Sr9In3O2 (#147), substitutional Ga impurity at the In site (Ga_In) (site 1 of 2), 1 in 9 by HSE06 → N(E) within ~0.4 eV of EF 0.701 states/eV per atom
Sc4AgZnGa2 (#166), substitutional Ti impurity at the Sc site (Ti_Sc) (8-fold site), 1 in 16 by r²SCAN → N(E) within ~0.4 eV of EF 0.601 states/eV per atom, spin polarization near the Fermi level 0.08 %, maximum local spin moment 1.338 μB
SnGe3 (#166), substitutional Si impurity at the Sn site (Si_Sn), 1 in 8 by r²SCAN → N(E) within ~0.4 eV of EF 0.053 states/eV per atom
Ba3MnSb2O9 (#164), substitutional Mo impurity at the Sb site (Mo_Sb), 1 in 4 by SCAN+rVV10 → N(E) within ~0.4 eV of EF 0.109 states/eV per atom, spin polarization near the Fermi level 73.30 %, net magnetic moment of the simulation cell (spin only) 10.71 μB, maximum local spin moment 4.435 μB
Y3ZrIr8 (Cm), neutral Y vacancy (next to 12 Ir, 1 Y and 3 Zr), 36-atom cell by HSE12s (remark: doubtful: the average over energy may be far from the value at the Fermi level itself, and can even change the other way) → N(E) within ~0.4 eV of EF 0.589 states/eV per atom
Sc5Fe2Cu (#69), neutral Sc vacancy (V_Sc) (5-fold site), 32-atom cell by HSE06 → N(E) within ~0.4 eV of EF 0.651 states/eV per atom, spin polarization near the Fermi level -8.47 %, net magnetic moment of the simulation cell (spin only) 8.818 μB, maximum local spin moment 2.809 μB
LaY2Al9 (C2/m), neutral Al vacancy (site 3 of 3), 36-atom cell by PBEsol → N(E) within ~0.4 eV of EF 0.505 states/eV per atom
Ni3N (P6322), neutral N vacancy, 24-atom cell by PBEsol → N(E) within ~0.4 eV of EF 0.991 states/eV per atom
HfZrPd2Cu2Al2 (#115), substitutional Ga impurity at the Al site (Ga_Al) (site 1 of 2), 1 in 8 by SOGGA11 → N(E) within ~0.4 eV of EF 0.411 states/eV per atom
Hf7TaC6N2 (#8), neutral Hf vacancy (V_Hf) (site 1 of 7), 48-atom cell by WC → N(E) within ~0.4 eV of EF 0.191 states/eV per atom
HgSn3SbP (#11) by r²SCAN → N(E) within ~0.4 eV of EF 0.355 states/eV per atom
WTiSiC3 (#156) by HSE06 → N(E) within ~0.4 eV of EF 0.264 states/eV per atom
MgYZn4 (#191) by r2SCAN-L → N(E) within ~0.4 eV of EF 0.470 states/eV per atom
Ta5Nb3C4 (#8), neutral Ta vacancy (V_Ta) (site 2 of 5), 36-atom cell by HISS → N(E) within ~0.4 eV of EF 0.246 states/eV per atom
Hf2Zr2TaS10 (#164), neutral O at an interstitial site (O_i), 45-atom cell by rVV10 → N(E) within ~0.4 eV of EF 0.221 states/eV per atom
MgZrPdCu (#216), neutral antisite Pd on the Mg sublattice (Pd_Mg), 32-atom cell by MS1 → N(E) within ~0.4 eV of EF 0.653 states/eV per atom
Th3Pt4 (R-3) by r²SCAN → N(E) within ~0.4 eV of EF 0.613 states/eV per atom
Mg2Rh5ZnB2 (P4/mbm) by PBEsol → N(E) within ~0.4 eV of EF 0.344 states/eV per atom
Sc4PSe2S (#10), substitutional I impurity at the S site (I_S), 1 in 4 by optB88-vdW → N(E) within ~0.4 eV of EF 0.514 states/eV per atom
Ti5Ge3 (#193), substitutional Au impurity at the Ge site (Au_Ge), 1 in 12 by HSE12s → N(E) within ~0.4 eV of EF 0.464 states/eV per atom
Pt2Ni3B2 (C2/m), neutral Ni vacancy (4-fold site), 35-atom cell by r²SCAN → N(E) within ~0.4 eV of EF 0.544 states/eV per atom
ScAgCuAl (F-43m), neutral Ag-on-Al antisite, 32-atom cell by AM05 → N(E) within ~0.4 eV of EF 0.446 states/eV per atom
orthorhombic lanthanum cuprate by MVS → N(E) within ~0.4 eV of EF 0.146 states/eV per atom
ScPt12Sn3 (P4/mmm), neutral Pt vacancy (site 5 of 5), 32-atom cell by PBEsol → N(E) within ~0.4 eV of EF 0.429 states/eV per atom
SrPt3 (#166), neutral O at an interstitial site (O_i), 36-atom cell by HSE03 → N(E) within ~0.4 eV of EF 0.444 states/eV per atom
V5Al2C3 (#166), neutral C vacancy (Vac_C) (site 1 of 2), 40-atom cell by HSE06 → N(E) within ~0.4 eV of EF 0.386 states/eV per atom
WRh5 (#189), neutral W vacancy (V_W), 36-atom cell by MS-PBEl → N(E) within ~0.4 eV of EF 1.098 states/eV per atom
Nb4Co3Ni5 (Amm2) by PBEsol → N(E) within ~0.4 eV of EF 1.401 states/eV per atom, spin polarization near the Fermi level -1.04 %, maximum local spin moment 0.459 μB, NbCo2–NbNi2 mixing energy (P63/mmc endmembers as reference) 13.56 meV atom⁻¹
W4NiIr5Co6 (#25), middle pair by PBEsol → N(E) within ~0.4 eV of EF 0.733 states/eV per atom, spin polarization near the Fermi level -2.53 %, net magnetic moment of the simulation cell (spin only) 4.34 μB, maximum local spin moment 0.901 μB, E(pair) − E(isolated defects) -0.083 eV
TaPd2 (#71), substitutional Pb impurity at the Pd site (Pb_Pd), 1 in 18 by r2SCAN+rVV10 → N(E) within ~0.4 eV of EF 0.510 states/eV per atom
Nb4ZnSi (#124), substitutional In impurity at the Si site (In_Si), 1 in 4 by HSE06 → N(E) within ~0.4 eV of EF 0.521 states/eV per atom
NbPt (#123) by HSE06 → N(E) within ~0.4 eV of EF 0.453 states/eV per atom